Computed values

A Zn atom (in CH3Zn; bonded to C, and to 2 O of the surface) of the adsorbed product of the step O-H* + ZnMe2 → O-ZnMe* + CH4 on hydroxyl-terminated wurtzite ZnO(0001) with bridging OH at a surface density of 5.6 nm⁻² (adsorption density 0.92 nm⁻²) was studied in PBEsol ΔSCF on r²SCAN+rVV10 geometries (remark: not checked against measurements; the slab has an unscreened polarization field; the product may have lower forms), where its core-level Zn 2p3/2 binding-energy shift (relative to Zn bonded to 2 C in gaseous ZnMe2) equals -3.82 eV.